Calculated properties

crystal	symmetry	case	method	net spin on all the Be atoms [electrons]	net spin on all the Ga atoms [electrons]	net spin on all the N atoms [electrons]
wurtzite GaN	P63mc	Be on Ga's site next to a vacancy of Ga, charge -2, spin 1, about C1 symmetry	r2SCAN on HSE06 geometries	-0.01	-0.03	2.03